Computed values

r²SCAN+rVV10 gives monoclinic Na2InAlGe4 (Cc, monoclinic) a density ρ of 4.45 g cm⁻³, a signed distance to the hull of all other phases (positive above) of 38 meV/atom and a cohesion energy of 3.25 eV atom⁻¹.

DFT (r2SCAN) predicts that tetragonal AgGaSnSiP4 (I-4, tetragonal) has a density ρ of 4.35 g cm⁻³, a signed distance to the hull of all other phases (positive above) of 24 meV/atom and a cohesion energy of 3.61 eV atom⁻¹.

DFT (r2SCAN) predicts that a tetragonal BaSr8La3O12(101) slab (P4/mmm, tetragonal) (remark: perhaps lowered by a distortion) has a γ_surf of 0.7 J/m^2.

r²SCAN+U gives bixbyite-type dititanium trioxide a bulk modulus K of 198 GPa. When Ti2O3 (R-3c) is measured, the bulk modulus is 207.6 GPa (adiabatic).

r²SCAN+rVV10 gives Pb3MgSe2S2 (I4/mmm) a density ρ of 7.00 g cm⁻³ and a cohesion energy of 3.65 eV atom⁻¹.

hybrid DFT (HSE06) predicts that hexagonal Ba3Pb2Si3O11 (P-6, hexagonal) has a computed electronic band gap of 4.1 eV.

r²SCAN+rVV10 predicts that the (311) surface of cubic rubidium auride (RbAu) (Fm-3m, cubic) has a γ_surf of 0.3 J/m^2.

hybrid DFT (HSE06) gives tetragonal Ag2CuAsS4 (I-42m, tetragonal) (temperature: 300) a HSE06 BTE lattice thermal conductivity κ_L in the best-conducting direction at 300 K of 0.81 W/(m K), an average isotopically pure lattice thermal conductivity at 300 K (BTE, HSE06) of 0.77 W/(m K), a 4ph share of the total scattering rate of heat-carrying phonons at 300 K (HSE06 phonon BTE) of 27.0 %, a phonon mean-free-path at a normalised accumulated thermal conductivity of 0.5 at 300 K (Peierls–Boltzmann equation, HSE06) of 16.5 nm, a lattice contribution to the a-axis thermal conductivity at 300 K (HSE06 + BTE) of 0.81 W/(m K) and a lattice contribution to the thermal conductivity along b at 300 K (Boltzmann transport, HSE06 hybrid functional) of 0.81 W/(m K).